DFT results

Q: What does PET-OMat-S (machine-learned potential) give for AlCo3Mn2 (space group Cmmm, #65) (+0.5% uniaxial strain along [001])?
A: The energy relative to the unstrained cell is 0.150 meV/atom and the uniaxial stress, positive in tension is 0.813 GPa.

Q: What does MACE-MPA-0 (machine-learned potential) give for Ti2CaBaO6 (space group Amm2, #38) (-1.5% biaxial strain in the (010) plane)?
A: The energy relative to the unstrained cell is 5.196 meV/atom and the mean in-plane stress, positive in tension is -4.560 GPa.

Q: What does DFT-PBEsol give for AlCuSSe (space group I212121, #24) (+3% biaxial strain in the (010) plane, other dimensions held) (remark: doubtful: two programs disagree under PBEsol)?
A: The energy relative to the unstrained cell is 17.82 meV/atom.

Task: estimate the DFT-PBEsol result for Sn3Pt2IrRu3Ti3 (space group Imm2, #44) (+2.25% uniaxial strain along [100]).
Answer: energy relative to the unstrained cell 3.642 meV/atom and uniaxial stress, positive in tension 3.428 GPa

Task: estimate the DFT-r2SCAN result for ordered InP0.5As0.5 (space group Pm, #6) (+2.4% biaxial strain in the (001) plane).
Answer: energy relative to the unstrained cell 12.39 meV/atom and mean in-plane stress, positive in tension 2.920 GPa

Task: estimate the MACE-MPA-0+D3(BJ) (machine-learned potential) result for InCuSrS3 (space group Cmcm, #63) (-0.5% uniaxial strain along [001]).
Answer: energy relative to the unstrained cell 0.121 meV/atom and uniaxial stress, positive in tension -0.384 GPa

Q: What does r²SCAN+D3(BJ) give for CH3F2NOS (space group P-1) (-1% biaxial strain in the (100) plane)?
A: The energy relative to the unstrained cell is 0.124 meV/atom and the mean in-plane stress, positive in tension is -0.185 GPa.

Q: What does PET-OMAD-S (machine-learned potential) give for ZnPb2S2Se (space group Cmc21, #36) (-1.5% biaxial strain in the (001) plane)?
A: The energy relative to the unstrained cell is 2.965 meV/atom and the mean in-plane stress, positive in tension is -1.159 GPa.

Q: What does DFT-PBEsol give for In4Se3 (space group Pnnm, #58) (+5.4% shear strain between [010] and [001])?
A: The energy relative to the unstrained cell is 7.207 meV/atom and the shear stress is 1.571 GPa.

Q: What does PET-OMat-S (machine-learned potential) give for wurtzite GeC (space group P63mc, #186) (-2.25% biaxial strain in the (0001) plane, other dimensions held)?
A: The energy relative to the unstrained cell is 18.27 meV/atom and the mean in-plane stress, positive in tension is -11.24 GPa.

Task: estimate the PET-OMAD-S (machine-learned potential) result for TaLaN2O (space group Fmmm, #69) (+0.5% biaxial strain in the (100) plane).
Answer: energy relative to the unstrained cell 0.921 meV/atom and mean in-plane stress, positive in tension 2.227 GPa

Q: What does PET-OMAD-S (machine-learned potential) give for Ti2MoGe2Si4 (space group C222) (+0.75% biaxial strain in the (100) plane)?
A: The energy relative to the unstrained cell is 1.606 meV/atom and the mean in-plane stress, positive in tension is 2.467 GPa.

Task: estimate the Stillinger-Weber (force field) result for Cd4HgTe2Se3 (space group Cm) (+1.5% biaxial strain in the (100) plane).
Answer: energy relative to the unstrained cell 3.793 meV/atom and mean in-plane stress, positive in tension 1.322 GPa

Task: estimate the PET-MAD-S 1.6+D3(BJ) (machine-learned potential) result for cinnabar (HgS) (+4.5% shear strain between [1-100] and [11-20]).
Answer: energy relative to the unstrained cell 2.199 meV/atom and shear stress 0.668 GPa

Task: estimate the DFT-r2SCAN result for fcc Ag (-1.5% biaxial strain in the (111) plane) (remark: doubtful: the k-mesh, or the interpolation on it, may be too coarse).
Answer: energy relative to the unstrained cell 4.580 meV/atom and mean in-plane stress, positive in tension -3.151 GPa

Q: What does MACE-MPA-0 (machine-learned potential) give for MnFe2PtNi2 (space group P4mm) (+1% biaxial strain in the (001) plane)?
A: The energy relative to the unstrained cell is 1.053 meV/atom and the mean in-plane stress, positive in tension is 1.274 GPa.

Q: What does DFT-PBEsol give for In4Ag3Ni5 (space group P3m1, #156) (+3% uniaxial strain along [11-20]) (remark: doubtful)?
A: The energy relative to the unstrained cell is 0.968 meV/atom.

Task: estimate the MACE-MPA-0 (machine-learned potential) result for CaF2 (space group Fm-3m) (-0.5% uniaxial strain along [111]).
Answer: energy relative to the unstrained cell 0.074 meV/atom and uniaxial stress, positive in tension -0.330 GPa

Task: estimate the DFT-r2SCAN result for HfN (space group P-62m, #189) (+3% biaxial strain in the (0001) plane, other dimensions held).
Answer: energy relative to the unstrained cell 38.07 meV/atom and mean in-plane stress, positive in tension 15.28 GPa

Task: estimate the DFT-r2SCAN result for NiCoRu4Ta2 (space group P4/mmm, #123) (-2% uniaxial strain along [001]) (remark: doubtful).
Answer: energy relative to the unstrained cell 2.833 meV/atom

Q: What does DFT-r2SCAN give for CrLiKO4 (space group I-4, #82) (+1% biaxial strain in the (001) plane)?
A: The energy relative to the unstrained cell is 0.195 meV/atom and the mean in-plane stress, positive in tension is 0.265 GPa.

Q: What does MACE-MPA-0 (machine-learned potential) give for ordered Si0.2Ge0.8 (space group R-3m, #166) (-1% biaxial strain in the (11-20) plane)?
A: The energy relative to the unstrained cell is 2.316 meV/atom and the mean in-plane stress, positive in tension is -1.688 GPa.

Task: estimate the MACE-MPA-0 (machine-learned potential) result for MnCo2Sn (space group Fm-3m) (+0.5% biaxial strain in the (111) plane).
Answer: energy relative to the unstrained cell 0.757 meV/atom and mean in-plane stress, positive in tension 1.792 GPa

Task: estimate the rigid-ion Morse (force field) result for Al4SiO8 (space group C2/m, #12) (-1.2% biaxial strain in the (001) plane).
Answer: energy relative to the unstrained cell 3.079 meV/atom and mean in-plane stress, positive in tension -4.420 GPa

Task: estimate the DFT-r2SCAN result for La2Pt4InSi3 (space group P-4m2) (-1% biaxial strain in the (001) plane).
Answer: energy relative to the unstrained cell 1.915 meV/atom and mean in-plane stress, positive in tension -1.616 GPa

Task: estimate the DFT-PBEsol result for LiF2H (space group R-3m, #166) (+1.5% biaxial strain in the (11-20) plane).
Answer: energy relative to the unstrained cell 1.702 meV/atom and mean in-plane stress, positive in tension 2.135 GPa

Task: estimate the Stillinger-Weber (force field) result for ordered Cd0.5Zn0.5Se (space group P3m1, #156) (-3.6% biaxial strain in the (0001) plane, other dimensions held).
Answer: energy relative to the unstrained cell 31.89 meV/atom and mean in-plane stress, positive in tension -5.800 GPa

Q: What does DFT-PBEsol give for CoNiSi4 (space group Pmmn) (+3% biaxial strain in the (100) plane) (remark: doubtful)?
A: The energy relative to the unstrained cell is 20.90 meV/atom.

Q: What does r²SCAN+rVV10 give for C6N6O3 (space group P21, #4) (+2.25% biaxial strain in the (001) plane, other dimensions held)?
A: The energy relative to the unstrained cell is 0.978 meV/atom and the mean in-plane stress, positive in tension is 0.497 GPa.

Task: estimate the MACE-MPA-0 (machine-learned potential) result for MoW5N6 (space group P3m1, #156) (+2% biaxial strain in the (0001) plane, other dimensions held).
Answer: energy relative to the unstrained cell 14.91 meV/atom and mean in-plane stress, positive in tension 9.436 GPa

Q: What does DFT-HSE06 give for Mo4VNb (space group P21/m, #11) (+2.4% biaxial strain in the (001) plane) (remark: doubtful)?
A: The energy relative to the unstrained cell is 21.27 meV/atom.

Task: estimate the Stillinger-Weber (force field) result for ordered Cd0.4Hg0.6S (space group R3m, #160) (+2.4% uniaxial strain along [1-100]).
Answer: energy relative to the unstrained cell 3.660 meV/atom and uniaxial stress, positive in tension 1.968 GPa